Calculated properties

We ran DFT-PBEsol on Ga-doped wurtzite Al0.67Sc0.33N with Ga on 16.7% of cation sites (0 GPa, one Al24Sc16Ga8N48 quasirandom supercell, spatially uniform +P to −P switching through P6_3/mmc) (remark: not checked against measurements) and found that its switching barrier is 89.8 meV per formula unit and its energy of the reversed state relative to the start, with the dopants left in place is 1.9 meV per formula unit.

When an O vacancy with added H near the interface of amorphous SiO2 on amorphous InGaZnO4 (model 2) (5.7 Å into the amorphous SiO2 from interface 2) is calculated with DFT-r2SCAN (remark: one site in one model; not checked against measurements), the binding energy (positive if bound) relative to a free H atom (charge +1 before and after) is 4.20 eV, the binding energy (positive if bound) relative to a free H atom (charge 0 before and after) is 2.97 eV and the binding energy (positive if bound) relative to a free H atom (Fermi level at the CBM of amorphous InGaZnO4) is 3.90 eV.